DFT results

Within PBE+D3(BJ), a sheet of ScSbSTe2 [Cm] (1 layer) is found to have a direction-averaged hole mass m<sub>h</sub> (harmonic mean) of 0.479 mₑ.

A (100) slab of tetragonal NiPb<sub>3</sub>P<sub>4</sub> [I-42m] (14.8 Å slab) was studied in DFT (r2SCAN), where its mean density of states in a window of roughly ±0.2 eV centred on E<sub>F</sub> equals 0.304 states/eV per atom.

Within SevenNet-l3i5 (machine-learned potential), MgFeB4 [P6/mmm] is found to have a softest optical mode frequency at q = 0 (negative if unstable) of 113.8 cm⁻¹.

Neutral Va<sub>O</sub> in tetragonal Na<sub>3</sub>VO<sub>4</sub> [I-42m] (biaxially strained by +2.4% in the (001) plane, cell of 32 atoms) was studied in DFT (PBEsol), where its average nearest-neighbor outward relaxation at the defect site equals 0.194 Å and its largest displacement of a host atom equals 0.221 Å.

A (110) slab of cubic MnPd<sub>2</sub>Li [Fm-3m] (6.4 Å slab) was studied in DFT (r2SCAN), where its computed electronic band gap equals 0.0 eV.

Within DFT (r2SCAN), the (11-20) surface of Pb4CdSTe4 [R3m] (6.6 Å film) is found to have an E<sub>surf</sub> of 0.4 J m⁻².

MgZnSe2 [P-4m2] was studied in DFT (PBEsol), where its electron effective mass equals 0.14 mₑ.

Neutral H<sub>i</sub> in α-VSO<sub>5</sub> (28 atoms/cell) was studied in DFT (r2SCAN), where its largest displacement of a host atom equals 0.251 Å.